Formula & Space group & Method & Result \\
\hline
Ti$_3$VAl$_2$C$_2$ & P$\bar{3}$m1 & HSE06 & c$_{33}$ 311.8 GPa; c$_{44}$ 130.1 GPa; Poisson's ratio (Voigt–Reuss–Hill average) 0.185 \\
V$_4$AuC$_2$S & P$\bar{6}$m2 & PBEsol & c$_{33}$ 339.6 GPa; c$_{44}$ 99.54 GPa; Poisson's ratio (Voigt–Reuss–Hill average) 0.295; speed of sound (longitudinal, polycrystalline) 6.550 km s⁻¹; speed of sound (shear waves, polycrystal) 3.533 km s⁻¹; θ$_D$ from elastic constants 520.0 K \\
BaNiSi & P4/nmm & PBEsol & c$_{33}$ 23.60 GPa; c$_{44}$ 6.72 GPa; Poisson's ratio (Voigt–Reuss–Hill average) 0.244; speed of sound (longitudinal, polycrystalline) 2.935 km s⁻¹; speed of sound (shear waves, polycrystal) 1.708 km s⁻¹; θ$_D$ from elastic constants 191.1 K \\
NbRh$_2$Al$_3$ & P4/mmm & PBEsol & c$_{33}$ 249.9 GPa; c$_{44}$ 124.5 GPa; Poisson's ratio (Voigt–Reuss–Hill average) 0.285; speed of sound (longitudinal, polycrystalline) 6.474 km s⁻¹; speed of sound (shear waves, polycrystal) 3.548 km s⁻¹; θ$_D$ from elastic constants 486.2 K \\
HfTe & P4/nmm & BEEF-vdW & c$_{33}$ 30.68 GPa; c$_{44}$ 19.22 GPa; Poisson's ratio (Voigt–Reuss–Hill average) 0.234 \\
La3Pt2In3 & P-62m & PBEsol & c$_{33}$ 98.56 GPa; c$_{44}$ 42.89 GPa; Poisson's ratio (Voigt–Reuss–Hill average) 0.338; speed of sound (longitudinal, polycrystalline) 3.491 km s⁻¹; speed of sound (shear waves, polycrystal) 1.727 km s⁻¹; θ$_D$ from elastic constants 196.2 K \\
V$_3$C$_2$ & P4/mbm & PBEsol & c$_{33}$ 538.4 GPa; c$_{44}$ 198.2 GPa; maximum phonon frequency at Γ (simulation cell) 613.5 cm-1; Poisson's ratio (Voigt–Reuss–Hill average) 0.241; speed of sound (longitudinal, polycrystalline) 9.339 km s⁻¹; speed of sound (shear waves, polycrystal) 5.455 km s⁻¹ \\
Zr$_2$VCo$_3$ & R$\bar{3}$m & HSE12s & c$_{33}$ 369.1 GPa; c$_{44}$ 44.18 GPa; Poisson's ratio (Voigt–Reuss–Hill average) 0.307; speed of sound (longitudinal, polycrystalline) 5.970 km s⁻¹; speed of sound (shear waves, polycrystal) 3.152 km s⁻¹; θ$_D$ from elastic constants 436.3 K \\
ZnGa2SiAs4 & I-42m & r2SCAN & c$_{33}$ 117.7 GPa; c$_{44}$ 62.03 GPa; Poisson's ratio (Voigt–Reuss–Hill average) 0.234; speed of sound (longitudinal, polycrystalline) 5.266 km s⁻¹; speed of sound (shear waves, polycrystal) 3.104 km s⁻¹; θ$_D$ from elastic constants 364.9 K \\
LaPdGa & P-6m2 & WC & c$_{33}$ 74.97 GPa; c$_{44}$ 25.34 GPa; Poisson's ratio (Voigt–Reuss–Hill average) 0.409 \\
MgBePbGeP$_4$ & I$\bar{4}$ & r2SCAN & c$_{33}$ 103.9 GPa; c$_{44}$ 53.47 GPa; mixing enthalpy with respect to I$\bar{4}$ MgBePb$_2$P$_4$ and I$\bar{4}$ MgBeGe$_2$P$_4$ -12.50 meV atom⁻¹; Poisson's ratio (Voigt–Reuss–Hill average) 0.259; speed of sound (longitudinal, polycrystalline) 5.431 km s⁻¹; speed of sound (shear waves, polycrystal) 3.098 km s⁻¹ \\
La2Ni2GeSi & P-6m2 & PBEsol & c$_{33}$ 126.6 GPa; c$_{44}$ 32.37 GPa; Poisson's ratio (Voigt–Reuss–Hill average) 0.366; speed of sound (longitudinal, polycrystalline) 4.464 km s⁻¹; speed of sound (shear waves, polycrystal) 2.054 km s⁻¹; θ$_D$ from elastic constants 253.0 K \\